Calculated properties

| Compound | Symmetry | Method | Remark | Result |
|---|---|---|---|---|
| 1L-lead iodide/1L-Sb₂Te₂Se | - | r²SCAN+rVV10 with HSE06 band edges | this method failed a lab check: barrier for holes | Ev(Sb₂Te₂Se) - Ev(PbI₂) 1.60 eV |
| tetragonal AlIn₂P₃ | I4̄m2, tetragonal | r²SCAN+rVV10 | - | magnetization M 0.00 μB per atom |
| Ia-3 Sc2O3(100) on R-3m NaTlO2(10-14) | - | r²SCAN+rVV10 with HSE06 band edges | - | Ev(Sc₂O₃) - Ev(NaTlO₂) -0.580 eV; Ec(Sc₂O₃) - Ec(NaTlO₂) 3.28 eV |
| tetragonal AlInAs₂(001) [zincblende (100)]/tetragonal zinc fluoride (100) | - | r²SCAN+rVV10 with HSE06 band edges | - | Ev(AlInAs₂) - Ev(ZnF₂) 5.31 eV; Ec(AlInAs₂) - Ec(ZnF₂) 0.552 eV |
| bcc tantalum(100) contact to rhombohedral ferric oxide (011̄2) | - | r²SCAN+rVV10 with HSE06 band edges | this method failed a lab check: a barrier's change between two metals on one substrate | n-type Schottky barrier height 1.06 eV; p-type Schottky barrier height 2.38 eV |
| 1L-PtSSe/1L-PtTeS | - | r²SCAN+rVV10 with HSE06 band edges | - | Ec(PtSSe) - Ec(PtTeS) 1.14 eV |
| hexagonal PtSb(101̄0) contact to hexagonal silver cobalt oxide (101̄0) | - | r²SCAN+rVV10 with HSE06 band edges | this method failed a lab check: a barrier's change between two metals on one substrate | n-type Schottky barrier height 0.797 eV; p-type Schottky barrier height 2.00 eV |
| cubic strontium sulfide (100)/cubic cadmium selenide (110) junction, fit 3 | - | r²SCAN+rVV10 | - | work of separation W_sep 0.357 J/m2; minimum distance across the interface d_min 2.69 Å; interface dipole potential step ΔV -0.998 eV |
| MoTe2 on BiTeBr | - | r²SCAN+rVV10 | unreliable, as it has next to no gap | binding energy Eb 12.7 meV Å⁻²; interface spacing 3.63 Å; potential step due to the interface dipole -0.0921 eV |
| hexagonal boron nitride (0001)/rhombohedral Sr₃P₂O₈(0001) junction | - | r²SCAN+rVV10 | - | work of separation W_sep 0.383 J/m2; minimum distance across the interface d_min 2.96 Å; interface dipole potential step ΔV 0.146 eV |
| F-43m BAs(110) on Imma MgB7(010) | - | r²SCAN+rVV10 | - | work of separation W_sep 2.20 J/m2; minimum distance across the interface d_min 1.91 Å; interface dipole potential step ΔV 1.01 eV |
| orthorhombic Pt₂Ge₃(100)/fcc lead(111) junction | - | r²SCAN+rVV10 | - | work of separation W_sep 2.03 J/m2; minimum distance across the interface d_min 2.85 Å; contact potential difference Φ(Pt₂Ge₃) − Φ(Pb) 1.02 eV |
| hexagonal SrPd₅(0001)/anti-ThCr2Si2-type La₂BiO₂(103) junction | - | r²SCAN+rVV10 | - | work of separation W_sep 2.01 J/m2; minimum distance across the interface d_min 2.11 Å; contact potential difference Φ(SrPd₅) − Φ(La₂BiO₂) 1.47 eV |
| Zn₀.₃₁₂₅Cd₀.₆₈₇₅Se₀.₆₈₇₅Te₀.₃₁₂₅/Cd₀.₅Hg₀.₅Se interface on a (001) GaSb substrate | - | HSE06 with spin–orbit coupling | - | Ec(Hg₀.₅Cd₀.₅Se) - Ec(Zn₀.₃₁₂₅Cd₀.₆₈₇₅Se₀.₆₈₇₅Te₀.₃₁₂₅) -0.871 eV; Ev(Zn₀.₃₁₂₅Cd₀.₆₈₇₅Se₀.₆₈₇₅Te₀.₃₁₂₅) - Ev(Hg₀.₅Cd₀.₅Se) 0.0988 eV; computed bandgap of Zn₀.₃₁₂₅Cd₀.₆₈₇₅Se₀.₆₈₇₅Te₀.₃₁₂₅ 1.28 eV; computed bandgap of Cd0.5Hg0.5Se 0.511 eV |
| TiN on GaSb(001) | - | r²SCAN with HSE06 band edges | this method failed a lab check: a barrier's change between two contacts on one III–V crystal; this method failed a lab check: a barrier's change between two nitrides or other such compounds on Si or Ge | n-type Schottky barrier height 0.377 eV; p-type Schottky barrier height 0.161 eV |
| trigonal calcium magnesium nitride (0001)/trigonal CaZn₂P₂(0001) junction | - | r²SCAN+rVV10 | - | work of separation W_sep 0.853 J/m2; minimum distance across the interface d_min 2.04 Å; interface dipole potential step ΔV -1.26 eV |